DFT results

compound, space group, system, method, remark, result
LaAuAl3, I4mm, -, r²SCAN, -, D(E) averaged from about 0.2 eV below to about 0.2 eV above E_F 0.241 states/eV per atom
Fe3CoB4, Pm, "(001) biaxial strain, ε = -2.25%", GGA-PBE, doubtful, energy difference ΔE with respect to the unstrained lattice 11.53 meV per atom